First-principles data

compound  space group  method  result
ScMgRh4Al2  P4/mmm  DFT-r2SCAN  temperature coefficient of resistivity at room temperature 0.38 % per K; ρ(77 K) 0.58 uOhm cm; resistivity of a 8 nm nanowire along the most favorable of the three axes at room temperature 17 uOhm cm; current-weighted average electron MFP ⟨ℓ⟩ at room temperature 47 nm; transport relaxation time τtr (Drude model, 300 K) 57 fs; electronic heat conductivity λe at room temperature by the Wiedemann–Franz–Lorenz law 160 W/(m·K)
Y3Ru  Pnma  DFT-r2SCAN  temperature coefficient of resistivity at room temperature 0.35 % per K; ρ(77 K) 27 uOhm cm; resistivity of a 8 nm nanowire along the most favorable of the three axes at room temperature 150 uOhm cm; current-weighted average electron MFP ⟨ℓ⟩ at room temperature 2.9 nm; transport relaxation time τtr (Drude model, 300 K) 11 fs; electronic heat conductivity λe at room temperature by the Wiedemann–Franz–Lorenz law 5.5 W/(m·K)
Zr6PtSb2  P-62m  PBEsol + spin-orbit coupling  temperature coefficient of resistivity at room temperature 0.36 % per K; ρ(77 K) 7.6 uOhm cm; resistivity of a 8 nm nanowire along the most favorable of the three axes at room temperature 25 uOhm cm; current-weighted average electron MFP ⟨ℓ⟩ at room temperature 4.3 nm; transport relaxation time τtr (Drude model, 300 K) 11 fs; electronic heat conductivity λe at room temperature by the Wiedemann–Franz–Lorenz law 16 W/(m·K)
Ti2Nb2C3  C2/m  DFT-r2SCAN  temperature coefficient of resistivity at room temperature 0.46 % per K; ρ(77 K) 2.3 uOhm cm; resistivity of a 8 nm nanowire along the most favorable of the three axes at room temperature 34 uOhm cm; current-weighted average electron MFP ⟨ℓ⟩ at room temperature 7.7 nm; transport relaxation time τtr (Drude model, 300 K) 17 fs; electronic heat conductivity λe at room temperature by the Wiedemann–Franz–Lorenz law 26 W/(m·K)
MgAg4Zn4  I4/mmm  DFT-r2SCAN  temperature coefficient of resistivity at room temperature 0.35 % per K; ρ(77 K) 1.2 uOhm cm; resistivity of a 8 nm nanowire along the most favorable of the three axes at room temperature 14 uOhm cm; current-weighted average electron MFP ⟨ℓ⟩ at room temperature 16 nm; transport relaxation time τtr (Drude model, 300 K) 11 fs; electronic heat conductivity λe at room temperature by the Wiedemann–Franz–Lorenz law 120 W/(m·K)
ZrTiTe4  P2/m  DFT-r2SCAN  temperature coefficient of resistivity at room temperature 0.35 % per K; ρ(77 K) 30 uOhm cm; resistivity of a 8 nm nanowire along the most favorable of the three axes at room temperature 140 uOhm cm; current-weighted average electron MFP ⟨ℓ⟩ at room temperature 4.2 nm; transport relaxation time τtr (Drude model, 300 K) 9.4 fs; electronic heat conductivity λe at room temperature by the Wiedemann–Franz–Lorenz law 4.8 W/(m·K)
hexagonal pentamolybdenum trisilicide  -  DFT-r2SCAN  temperature coefficient of resistivity at room temperature 0.38 % per K; ρ(77 K) 9.8 uOhm cm; resistivity of a 8 nm nanowire along the most favorable of the three axes at room temperature 57 uOhm cm; current-weighted average electron MFP ⟨ℓ⟩ at room temperature 2.0 nm; transport relaxation time τtr (Drude model, 300 K) 6.2 fs; electronic heat conductivity λe at room temperature by the Wiedemann–Franz–Lorenz law 10 W/(m·K)
ZrPd2Si2  I4/mmm  DFT-r2SCAN  temperature coefficient of resistivity at room temperature 0.36 % per K; ρ(77 K) 3.8 uOhm cm; resistivity of a 8 nm nanowire along the most favorable of the three axes at room temperature 23 uOhm cm; current-weighted average electron MFP ⟨ℓ⟩ at room temperature 5.7 nm; transport relaxation time τtr (Drude model, 300 K) 7.7 fs; electronic heat conductivity λe at room temperature by the Wiedemann–Franz–Lorenz law 35 W/(m·K)
Ti2NbC  C2/m  DFT-r2SCAN  temperature coefficient of resistivity at room temperature 0.37 % per K; ρ(77 K) 6.8 uOhm cm; resistivity of a 8 nm nanowire along the most favorable of the three axes at room temperature 31 uOhm cm; current-weighted average electron MFP ⟨ℓ⟩ at room temperature 2.8 nm; transport relaxation time τtr (Drude model, 300 K) 6.3 fs; electronic heat conductivity λe at room temperature by the Wiedemann–Franz–Lorenz law 17 W/(m·K)
HfCuSiAs  P4/nmm  DFT-r2SCAN  temperature coefficient of resistivity at room temperature 0.40 % per K; ρ(77 K) 1.7 uOhm cm; resistivity of a 8 nm nanowire along the most favorable of the three axes at room temperature 45 uOhm cm; current-weighted average electron MFP ⟨ℓ⟩ at room temperature 19 nm; transport relaxation time τtr (Drude model, 300 K) 24 fs; electronic heat conductivity λe at room temperature by the Wiedemann–Franz–Lorenz law 46 W/(m·K)
TiTaB2  Amm2  PBEsol + spin-orbit coupling  temperature coefficient of resistivity at room temperature 0.47 % per K; ρ(77 K) 0.81 uOhm cm; resistivity of a 8 nm nanowire along the most favorable of the three axes at room temperature 13 uOhm cm; current-weighted average electron MFP ⟨ℓ⟩ at room temperature 9.9 nm; transport relaxation time τtr (Drude model, 300 K) 18 fs; electronic heat conductivity λe at room temperature by the Wiedemann–Franz–Lorenz law 62 W/(m·K)
MgPt5P  P4/mmm  PBEsol + spin-orbit coupling  temperature coefficient of resistivity at room temperature 0.36 % per K; ρ(77 K) 3.5 uOhm cm; resistivity of a 8 nm nanowire along the most favorable of the three axes at room temperature 34 uOhm cm; current-weighted average electron MFP ⟨ℓ⟩ at room temperature 9.8 nm; transport relaxation time τtr (Drude model, 300 K) 17 fs; electronic heat conductivity λe at room temperature by the Wiedemann–Franz–Lorenz law 37 W/(m·K)
CaAg  Cmcm  DFT-r2SCAN  temperature coefficient of resistivity at room temperature 0.35 % per K; ρ(77 K) 2.2 uOhm cm; resistivity of a 8 nm nanowire along the most favorable of the three axes at room temperature 16 uOhm cm; current-weighted average electron MFP ⟨ℓ⟩ at room temperature 14 nm; transport relaxation time τtr (Drude model, 300 K) 17 fs; electronic heat conductivity λe at room temperature by the Wiedemann–Franz–Lorenz law 67 W/(m·K)
Cr3Si-type Mo3Sn  -  DFT-r2SCAN  temperature coefficient of resistivity at room temperature 0.37 % per K; ρ(77 K) 2.3 uOhm cm; current-weighted average electron MFP ⟨ℓ⟩ at room temperature 5.7 nm; transport relaxation time τtr (Drude model, 300 K) 9.5 fs; electronic heat conductivity λe at room temperature by the Wiedemann–Franz–Lorenz law 41 W/(m·K); free-carrier plasma frequency 5.4 eV
LuAu4  I4/m  DFT-r2SCAN  temperature coefficient of resistivity at room temperature 0.34 % per K; ρ(77 K) 2.4 uOhm cm; resistivity of a 8 nm nanowire along the most favorable of the three axes at room temperature 25 uOhm cm; current-weighted average electron MFP ⟨ℓ⟩ at room temperature 16 nm; transport relaxation time τtr (Drude model, 300 K) 16 fs; electronic heat conductivity λe at room temperature by the Wiedemann–Franz–Lorenz law 67 W/(m·K)
HfCu2P2  P-3m1  PBEsol + spin-orbit coupling  temperature coefficient of resistivity at room temperature 0.38 % per K; ρ(77 K) 2.9 uOhm cm; resistivity of a 8 nm nanowire along the most favorable of the three axes at room temperature 50 uOhm cm; current-weighted average electron MFP ⟨ℓ⟩ at room temperature 19 nm; transport relaxation time τtr (Drude model, 300 K) 28 fs; electronic heat conductivity λe at room temperature by the Wiedemann–Franz–Lorenz law 36 W/(m·K)
L21 Ni2ZrAl  -  DFT-r2SCAN  temperature coefficient of resistivity at room temperature 0.35 % per K; ρ(77 K) 12 uOhm cm; resistivity of a 8 nm nanowire along the most favorable of the three axes at room temperature 64 uOhm cm; current-weighted average electron MFP ⟨ℓ⟩ at room temperature 2.0 nm; transport relaxation time τtr (Drude model, 300 K) 4.1 fs; electronic heat conductivity λe at room temperature by the Wiedemann–Franz–Lorenz law 13 W/(m·K)
TiNbC2  P4/mmm  DFT-r2SCAN  temperature coefficient of resistivity at room temperature 0.46 % per K; ρ(77 K) 1.3 uOhm cm; resistivity of a 8 nm nanowire along the most favorable of the three axes at room temperature 22 uOhm cm; current-weighted average electron MFP ⟨ℓ⟩ at room temperature 5.8 nm; transport relaxation time τtr (Drude model, 300 K) 7.5 fs; electronic heat conductivity λe at room temperature by the Wiedemann–Franz–Lorenz law 41 W/(m·K)
Sc3Se4  Cmmm  DFT-r2SCAN  temperature coefficient of resistivity at room temperature 0.37 % per K; ρ(77 K) 3.5 uOhm cm; resistivity of a 8 nm nanowire along the most favorable of the three axes at room temperature 48 uOhm cm; current-weighted average electron MFP ⟨ℓ⟩ at room temperature 9.5 nm; transport relaxation time τtr (Drude model, 300 K) 15 fs; electronic heat conductivity λe at room temperature by the Wiedemann–Franz–Lorenz law 26 W/(m·K)
fcc gold  -  DFT-r2SCAN  temperature coefficient of resistivity at room temperature 0.34 % per K; ρ(77 K) 0.63 uOhm cm; resistivity of a 8 nm nanowire along the most favorable of the three axes at room temperature 15 uOhm cm; current-weighted average electron MFP ⟨ℓ⟩ at room temperature 31 nm; transport relaxation time τtr (Drude model, 300 K) 20 fs; electronic heat conductivity λe at room temperature by the Wiedemann–Franz–Lorenz law 250 W/(m·K)
Ti3NiAl2N  Fd-3m  DFT-r2SCAN  temperature coefficient of resistivity at room temperature 0.43 % per K; ρ(77 K) 5.4 uOhm cm; resistivity of a 8 nm nanowire along the most favorable of the three axes at room temperature 130 uOhm cm; current-weighted average electron MFP ⟨ℓ⟩ at room temperature 6.5 nm; transport relaxation time τtr (Drude model, 300 K) 27 fs; electronic heat conductivity λe at room temperature by the Wiedemann–Franz–Lorenz law 10 W/(m·K)
Sc5Bi4Te  I4/m  DFT-r2SCAN  temperature coefficient of resistivity at room temperature 0.36 % per K; ρ(77 K) 3.7 uOhm cm; resistivity of a 8 nm nanowire along the most favorable of the three axes at room temperature 45 uOhm cm; current-weighted average electron MFP ⟨ℓ⟩ at room temperature 13 nm; transport relaxation time τtr (Drude model, 300 K) 22 fs; electronic heat conductivity λe at room temperature by the Wiedemann–Franz–Lorenz law 30 W/(m·K)
anti-rutile dititanium nitride  -  DFT-r2SCAN  temperature coefficient of resistivity at room temperature 0.45 % per K; ρ(77 K) 1.5 uOhm cm; resistivity of a 8 nm nanowire along the most favorable of the three axes at room temperature 18 uOhm cm; current-weighted average electron MFP ⟨ℓ⟩ at room temperature 5.9 nm; transport relaxation time τtr (Drude model, 300 K) 14 fs; electronic heat conductivity λe at room temperature by the Wiedemann–Franz–Lorenz law 32 W/(m·K)
CaGe3  I4/mmm  DFT-r2SCAN  temperature coefficient of resistivity at room temperature 0.35 % per K; ρ(77 K) 10 uOhm cm; resistivity of a 8 nm nanowire along the most favorable of the three axes at room temperature 52 uOhm cm; current-weighted average electron MFP ⟨ℓ⟩ at room temperature 3.4 nm; transport relaxation time τtr (Drude model, 300 K) 4.1 fs; electronic heat conductivity λe at room temperature by the Wiedemann–Franz–Lorenz law 14 W/(m·K)